| Crystal | Space group | System | Functional | Remark | Result |
|---|---|---|---|---|---|
| Cu | Fm-3m | (111) cleavage through a layer of substitutional Si on Cu sites, 4.52 Si per nm² or 1 per 4 primitive cells of the plane, neutral cell, cut between atomic planes 2.06 Å apart | PBEsol on rescaled r2SCAN geometries | not checked against measurements | relaxed cleavage energy (sum over both faces) 2.98 J m-2 |
| Co | P6_3/mmc | (0001) cleavage through a layer of substitutional Ga on Co sites, 4.78 Ga per nm² or 1 per 4 primitive cells of the plane, neutral cell, cut between atomic planes 1.98 Å apart | r2SCAN on rescaled PBEsol geometries | not checked against measurements | relaxed cleavage energy (sum over both faces) 3.65 J m-2 |
| Ru | P6_3/mmc | (0001) cleavage through a layer of substitutional P on Ru sites, 3.95 P per nm² or 1 per 4 primitive cells of the plane, neutral cell, cut between atomic planes 2.13 Å apart | PBEsol on rescaled r2SCAN geometries | not checked against measurements | relaxed cleavage energy (sum over both faces) 5.03 J m-2 |
| HfO2 | P2_1/c | mode I cleavage on (-111), baddeleyite structure, axes a < b < c, β = 100°, cut between atomic planes 0.67 Å apart, with O outermost on both sides | PBEsol on rescaled r2SCAN geometries | not checked against measurements | relaxed cleavage energy (sum over both faces, 1×1 cell) 2.36 J m-2; unrelaxed work of separation (both surfaces combined) 3.20 J m-2; rigid-block cohesive strength estimated at the separation of maximum traction in r2SCAN 27.5 GPa |
| Al | Fm-3m | (111) cleavage through a layer of substitutional Rh on Al sites, 3.63 Rh per nm² or 1 per 4 primitive cells of the plane, neutral cell, cut between atomic planes 2.30 Å apart | r2SCAN meta-GGA | not checked against measurements | relaxed cleavage energy (sum over both faces) 1.943 J m-2 |
| C54 TiSi2(001) / about 5 Å of melt-quenched TiN / C54 TiSi2(001) junction | - | the lowest in energy of 3 small samples, listed from the bottom up, close-packed rows parallel, with a the shortest axis and c the longest | DFT (PBEsol) | the same calculation in r2SCAN missed its lab check; a learned potential made the glass; the film has reacted with the leads; the parted faces rebuild | relaxed work of separation at the weakest rigid cut 3.50 J m-2 |
| Rh | Fm-3m | cleavage on the (100) plane, cut between atomic planes 1.90 Å apart | RPBE on rescaled r2SCAN geometries | not checked against measurements | relaxed cleavage energy (sum over both faces, 1×1 cell) 4.30 J m-2; unrelaxed work of separation (both surfaces combined) 4.41 J m-2; rigid-block cohesive strength estimated at the separation of maximum traction in r2SCAN 31.1 GPa |
| TiAl3 | I4/mmm | mode I cleavage on (110), D022 structure, cut between atomic planes 1.35 Å apart, with Al outermost on one side and Ti and Al on the other | r2SCAN+rVV10 on r2SCAN geometries | not checked against measurements; may depend on the slab's thickness; r2SCAN probably overstates the clean faces' magnetism | relaxed cleavage energy (sum over both faces, 1×1 cell) 3.75 J m-2 |
| Fe | Im-3m | cleavage on the (100) plane, cut between atomic planes 1.39 Å apart | DFT (PBEsol) | not checked against measurements | relaxed cleavage energy (sum over both faces, 1×1 cell) 6.19 J m-2; unrelaxed work of separation (both surfaces combined) 6.21 J m-2; maximum traction under rigid separation 41.1 GPa; critical opening δ_c at peak cohesive stress 0.6 Å; unrelaxed work of separation per bond broken 0.50 eV |
| Mo | Im-3m | cleavage through a sheet of interstitial H in the (110) plane, 3.56 H per nm² or 1 per 4 primitive cells of the plane, neutral cell, cut between atomic planes 2.23 Å apart | PBEsol on rescaled r2SCAN geometries | not checked against measurements | relaxed cleavage energy (sum over both faces) 5.47 J m-2 |
| TiSi2 | Fddd | mode I cleavage on (100), C54 structure, axes b < a < c, cut between atomic planes 0.62 Å apart, with Si outermost on both sides | r2SCAN+rVV10 on r2SCAN geometries | not checked against measurements; r2SCAN probably overstates the clean faces' magnetism | relaxed cleavage energy (sum over both faces, 1×1 cell) 4.32 J m-2; unrelaxed work of separation (both surfaces combined) 4.63 J m-2; rigid-block cohesive strength estimated at the separation of maximum traction in r2SCAN 27.2 GPa |
| Ga2O3 | C2/m | mode I cleavage on (-111), β-gallia-type structure, axes b < c < a, β = 104°, cut between atomic planes 0.30 Å apart, with O outermost on both sides | PBEsol on rescaled r2SCAN geometries | not checked against measurements | relaxed cleavage energy (sum over both faces, 1×1 cell) 2.82 J m-2; unrelaxed work of separation (both surfaces combined) 3.97 J m-2; rigid-block cohesive strength estimated at the separation of maximum traction in r2SCAN 32.1 GPa |